Calculated properties

## K2TiS3 (Cmc21)
GGA-PBE results
V/N: 27.3 Å³/atom

## CaCuSF (P4/nmm)
HSE results
V/N: 15.3 Å³/atom

## Hf2Ta2O9 (P-1)
r²SCAN results
V/N: 11.6 Å³/atom

## MnFe2N3 (Cmc21)
r²SCAN results
V/N: 11.0 Å³/atom